First-principles data

| formula | symmetry | method | remark | ΔH_f [eV atom⁻¹] |
|---|---|---|---|---|
| Sn3In2Cu3 | R-3m | HSE06 | doubtful: it relaxed to a cell whose proportions differ from the given one's by over 8% | 0.20 |
| InCu3CaS4 | Ama2 | rSCAN | doubtful: it includes the strain energy of another functional's geometry | -0.83 |
| AgRuTaO6 | P312 | r²SCAN | - | -1.61 |
| ordered Sn0.75Ge0.25O2 | C222 | HSE06 | - | -1.59 |